Calculated properties

PBE+D3(BJ) gives monoclinic MoS₂Se₂W (Pm) a harmonic mean of the directional hole effective masses of 0.826 m₀.
RPBE predicts that rhombohedral AgF₂Li (R3̄m) (-3% strain along the [11̄00] axis, no transverse cell relaxation) (remark: doubtful) has a harmonic mean of the directional hole effective masses of 1.311 m₀.